{"formula": "Cs₂SrNb₂O₇ (cesium strontium niobium oxide)", "sg": "C2/m", "xc": "r²SCAN", "⟨V_Bader⟩(Cs) [Å^3]": 31.9, "⟨V_Bader⟩(Sr) [Å^3]": 16.0, "⟨V_Bader⟩(Nb) [Å^3]": 9.0, "⟨V_Bader⟩(O) [Å^3]": 13.9}
{"formula": "intermetallic Ba₂Ag₅In₅", "sg": "Amm2", "xc": "r²SCAN", "⟨V_Bader⟩(Ba) [Å^3]": 30.6, "⟨V_Bader⟩(Ag) [Å^3]": 25.8, "⟨V_Bader⟩(In) [Å^3]": 24.8}